First-principles data

1. Al0.25Ga0.75N capped with Si3N4 on its polar surfaces, N atom (bonded to 1 H at 1.02 Å and 2 Si at 1.77 to 1.80 Å; 1.8 Å into the amorphous Si3N4 from the interface at the N face (000-1) of Al0.25Ga0.75N) in a stack: DFT-HSE06 (remark: one small model of the interface) IAO atomic charge of nitrogen in the electronic ground state -1.00 e